{"compound": "ScAsO3", "space_group": "#15", "method": "DFT (r2SCAN)", "maximum phonon frequency [cm^-1]": 757, "ω_LO,max at Γ [cm^-1]": 757, "centroid of the phonon DOS [cm^-1]": 356, "Debye temperature θ_D from the average phonon frequency [K]": 684, "widest phononic band gap [cm^-1]": 0, "zero-point vibrational energy [meV per atom]": 66.3}
{"compound": "TbS2", "space_group": "P21/c", "method": "DFT (r2SCAN)", "maximum phonon frequency [cm^-1]": 398, "centroid of the phonon DOS [cm^-1]": 197, "Debye temperature θ_D from the average phonon frequency [K]": 378, "widest phononic band gap [cm^-1]": 56, "zero-point vibrational energy [meV per atom]": 36.6, "specific isochoric heat capacity c_v at T = 298 K [J g⁻¹ K⁻¹]": 0.307}
{"compound": "magnesium indium oxide", "space_group": "#91", "method": "DFT (r2SCAN)", "maximum phonon frequency [cm^-1]": 672, "ω_LO,max at Γ [cm^-1]": 669, "centroid of the phonon DOS [cm^-1]": 346, "Debye temperature θ_D from the average phonon frequency [K]": 663, "widest phononic band gap [cm^-1]": 23, "zero-point vibrational energy [meV per atom]": 64.3}
{"compound": "Be2C", "space_group": "Fm-3m", "method": "DFT (r2SCAN)", "maximum phonon frequency [cm^-1]": 984, "ω_LO,max at Γ [cm^-1]": 954, "centroid of the phonon DOS [cm^-1]": 625, "Debye temperature θ_D from the average phonon frequency [K]": 1199, "widest phononic band gap [cm^-1]": 0, "zero-point vibrational energy [meV per atom]": 116.2}
{"compound": "Hf2TiNi2Rh2As4", "space_group": "Pm", "method": "DFT (r2SCAN)", "maximum phonon frequency [cm^-1]": 299, "centroid of the phonon DOS [cm^-1]": 168, "Debye temperature θ_D from the average phonon frequency [K]": 323, "widest phononic band gap [cm^-1]": 8, "zero-point vibrational energy [meV per atom]": 31.3, "specific isochoric heat capacity c_v at T = 298 K [J g⁻¹ K⁻¹]": 0.251}
{"compound": "sanguite (potassium copper trichloride)", "space_group": "#14", "method": "DFT (r2SCAN)", "maximum phonon frequency [cm^-1]": 312, "centroid of the phonon DOS [cm^-1]": 148, "Debye temperature θ_D from the average phonon frequency [K]": 283, "widest phononic band gap [cm^-1]": 56, "zero-point vibrational energy [meV per atom]": 27.5, "specific isochoric heat capacity c_v at T = 298 K [J g⁻¹ K⁻¹]": 0.566}
{"compound": "Cs2Sr2BiSb", "space_group": "P4mm", "method": "r2SCAN+rVV10", "maximum phonon frequency [cm^-1]": 153, "ω_LO,max at Γ [cm^-1]": 142, "centroid of the phonon DOS [cm^-1]": 73, "Debye temperature θ_D from the average phonon frequency [K]": 140, "widest phononic band gap [cm^-1]": 0, "zero-point vibrational energy [meV per atom]": 13.6}
{"compound": "Th3Bi4", "space_group": "#220", "method": "r2SCAN+rVV10", "remark": "may be too low, without LO-TO splitting", "maximum phonon frequency [cm^-1]": 123}
{"compound": "titanium diantimonide", "space_group": "#140", "method": "DFT (r2SCAN)", "maximum phonon frequency [cm^-1]": 277, "centroid of the phonon DOS [cm^-1]": 153, "Debye temperature θ_D from the average phonon frequency [K]": 294, "widest phononic band gap [cm^-1]": 0, "zero-point vibrational energy [meV per atom]": 28.5, "specific isochoric heat capacity c_v at T = 298 K [J g⁻¹ K⁻¹]": 0.244}
{"compound": "Li8CeO6", "space_group": "#148", "method": "DFT (r2SCAN)", "maximum phonon frequency [cm^-1]": 735, "ω_LO,max at Γ [cm^-1]": 725, "centroid of the phonon DOS [cm^-1]": 381, "Debye temperature θ_D from the average phonon frequency [K]": 731, "widest phononic band gap [cm^-1]": 55, "zero-point vibrational energy [meV per atom]": 70.9}
{"compound": "Ta2Te3", "space_group": "C2/m", "method": "r2SCAN+rVV10", "maximum phonon frequency [cm^-1]": 220, "centroid of the phonon DOS [cm^-1]": 126, "Debye temperature θ_D from the average phonon frequency [K]": 243, "widest phononic band gap [cm^-1]": 0, "zero-point vibrational energy [meV per atom]": 23.5, "specific isochoric heat capacity c_v at T = 298 K [J g⁻¹ K⁻¹]": 0.162}
{"compound": "Cs2PtC2", "space_group": "#164", "method": "DFT (r2SCAN)", "maximum phonon frequency [cm^-1]": 1844, "centroid of the phonon DOS [cm^-1]": 298, "Debye temperature θ_D from the average phonon frequency [K]": 572, "widest phononic band gap [cm^-1]": 1157, "zero-point vibrational energy [meV per atom]": 55.4, "specific isochoric heat capacity c_v at T = 298 K [J g⁻¹ K⁻¹]": 0.214}